{"formula": "low-cristobalite SiO2(101) (NH2 coverage: 4.9 nm⁻²)", "case": "band of the Si-N stretch of NH2 bonded to Si (one mode per cell) at the reacting site after the step N-H* + Hf(NEtMe)4 → N-Hf(NEtMe)3* + HNEtMe, computational cell 1.6 nm² in area", "xc": "r²SCAN+rVV10", "remark": "not checked against measurements; one of several forms of this termination; the product may have lower forms", "infrared intensity (per cell, field normal to the surface) [km/mol]": 4.0}